Computed values

At the DFT (PBEsol) level, rutile-type TiO<sub>2</sub> with 1 Pb and 2 Ta substituted on the Ti sublattice per 16-formula-unit cell (lowest-energy configuration found, relaxed to zero stress, space group P1, parent rutile axes with a ≤ b) (remark: the same calculation in r2SCAN+rVV10 missed its lab check; the rutile cell can't hold a distortion that may lower it; the cell is polar, so this may be a frozen ferroelectric's response; undoped rutile TiO2 comes out much too soft) shows an a-axis soft-mode frequency of 65 cm-1, a b-axis soft-mode frequency of 65 cm-1 and a frequency of the c-polarised soft phonon of 46 cm-1.

According to DFT-LDA, rock-salt MgO with 4 Y for Mg and 2 Mg vacancies in 16 formula units (lowest arrangement found, stress-free, space group C2, pseudocubic axes a ≤ b ≤ c) (remark: the same calculation in r2SCAN+rVV10 missed its lab check) has an a-axis soft-mode frequency of 279 cm-1, a b-axis soft-mode frequency of 100 cm-1, a frequency of the c-polarised soft phonon of 100 cm-1, a soft-mode dielectric strength normalised to the sum over all polar phonons (E ∥ a) of 0.12, a soft-mode fraction of the ionic dielectric tensor component ε<sub>ion</sub>,bb of 0.15 and a fraction of the c-axis ionic permittivity due to the soft mode of 0.15.

At the r²SCAN+rVV10 level, the 8-formula-unit BaZrO<sub>3</sub> perovskite supercell with 2 Hf substituted for Zr (one quasi-random cell, stress-free, space group Cmcm, pseudocubic axes a ≤ b ≤ c) (remark: this method missed its lab check; its symmetry isn't settled) shows an a-axis soft-mode frequency of 109 cm-1, a b-axis soft-mode frequency of 109 cm-1, a frequency of the c-polarised soft phonon of 115 cm-1, a soft-mode dielectric strength normalised to the sum over all polar phonons (E ∥ a) of 0.11, a soft-mode fraction of the ionic dielectric tensor component ε<sub>ion</sub>,bb of 0.11 and a fraction of the c-axis ionic permittivity due to the soft mode of 0.41.

According to DFT (PBEsol), perovskite BaTiO3 with 1 Bi for Ba and 1 Sc for Ti in 8 formula units (one quasi-random cell, stress-free, space group R3m, pseudocubic axes a ≤ b ≤ c) (remark: the same calculation in r2SCAN+rVV10 missed its lab check; the cell is polar, so this may be a frozen ferroelectric's response) has an a-axis soft-mode frequency of 40 cm-1, a b-axis soft-mode frequency of 40 cm-1, a frequency of the c-polarised soft phonon of 40 cm-1, a soft-mode dielectric strength normalised to the sum over all polar phonons (E ∥ a) of 0.28, a soft-mode fraction of the ionic dielectric tensor component ε<sub>ion</sub>,bb of 0.28 and a fraction of the c-axis ionic permittivity due to the soft mode of 0.28.

At the DFT (PBEsol) level, potassium- and Nb-codoped perovskite BaTiO<sub>3</sub> (2 K for Ba, 2 Nb for Ti, 8 f.u.) (single SQS realization, lattice and atoms fully relaxed at zero pressure, Cm, axes a<sub>pc</sub> ≤ b<sub>pc</sub> ≤ c<sub>pc</sub>) (remark: the same calculation in r2SCAN+rVV10 missed its lab check; the cell is polar, so this may be a frozen ferroelectric's response) shows an a-axis soft-mode frequency of 96 cm-1, a b-axis soft-mode frequency of 96 cm-1, a frequency of the c-polarised soft phonon of 121 cm-1, a soft-mode dielectric strength normalised to the sum over all polar phonons (E ∥ a) of 0.19, a soft-mode fraction of the ionic dielectric tensor component ε<sub>ion</sub>,bb of 0.19 and a fraction of the c-axis ionic permittivity due to the soft mode of 0.11.

At the r²SCAN+rVV10 level, defective SrZrO<sub>3</sub> in the perovskite structure with 1 O vacancy and 1 Zr-site Zn per 8 f.u. (stress-free P1 cell, most stable ordering found, pseudocubic frame with a ≤ b ≤ c) (remark: this method missed its lab check) shows an a-axis soft-mode frequency of 126 cm-1, a b-axis soft-mode frequency of 216 cm-1, a frequency of the c-polarised soft phonon of 229 cm-1, a soft-mode dielectric strength normalised to the sum over all polar phonons (E ∥ a) of 0.09, a soft-mode fraction of the ionic dielectric tensor component ε<sub>ion</sub>,bb of 0.17 and a fraction of the c-axis ionic permittivity due to the soft mode of 0.13.